Calculated properties

r2SCAN run on amorphous InGaZnO4 of low density (5.24 g/cm³), In atom (bonded to 6 O; 3.45 Å from the defect) at an O vacancy holding one H (charge -1; as H on metal; the missing O was bonded to 2 In and 2 Zn; nearest metals In at 1.7 Å, Zn at 1.8 Å, In at 2.1 Å, Zn at 2.3 Å and Ga at 3.4 Å) (remark: not checked against measurements; a learned potential made the glass; it may ionize in a larger cell; metals trap two of the electrons, and in HSE06 such forms are almost never as stable as charge +1; without the cell's charged background, about 0.2 eV higher per unit of positive charge; with the core hole its sign may differ) finished: ΔE_B(In 1s, initial state) with respect to the pristine-film In average = 0.05 eV, ΔE_B(In 1s, initial state) with respect to the same site in the defect-free cell = 0.04 eV